Computed values

Calculations on ScPd₇Ga₂(100) surface (space group I4/mmm, #139) (d_slab = 6.0 Å) with HSE06 (remark: doubtful: it includes the strain energy of another functional's geometry) yield a surface formation energy of 1.50 J m-2.
Calculations on the (110) surface of CuBi3O6 (space group P2/m) (12.6 Å film) with optB86b-vdW (remark: doubtful: it includes the strain energy of another functional's geometry) yield a surface formation energy of 0.60 J m-2.
With r²SCAN+SOC, we obtain for HfZrNb₂Sn₂(100) surface (space group I4mm, #107) (d_slab = 8.0 Å) (remark: doubtful: it includes the strain energy of another functional's geometry) a surface formation energy of 2.05 J m-2.
With optPBE-vdW, we obtain for AuCu₃In(001) surface (space group Imma, #74) (d_slab = 6.4 Å) (remark: doubtful: it includes the strain energy of another functional's geometry) a surface formation energy of 1.10 J m-2.